Calculated properties

AlN (wurtzite), In content 8.33% and Gd content 8.33% of cation sites, zero stress, single Al40In4Gd4N48 SQS, lowest-energy unconstrained switching path found, 48 f.u. reversed | HSE06 on r2SCAN+rVV10 geometries (remark: 4f levels left out) | computed band gap (at the transition state): 3.95 eV
amorphous oxide of In and Zn in the atomic ratio 1:2, O atom (neighbours Zn at 1.98 Å (which has 4 O), Zn at 2.01 Å (3 O), In at 2.14 Å (6 O), In at 2.15 Å (6 O); 2.64 Å from the defect) at an O vacancy holding one H (charge -1; as H on metal; the missing O was bonded to 4 Zn; nearest metals Zn at 1.7 Å, Zn at 1.7 Å, Zn at 1.9 Å, Zn at 2.3 Å and Zn at 3.2 Å) | HSE06 on r2SCAN geometries (remark: such values missed their lab check; a learned potential made the glass; it may ionize in a larger cell; metals trap two of the electrons, and in HSE06 such forms are almost never as stable as charge +1) | quadrupole coupling C_Q of ¹⁷O: 1.94 MHz | field-gradient asymmetry η: 0.44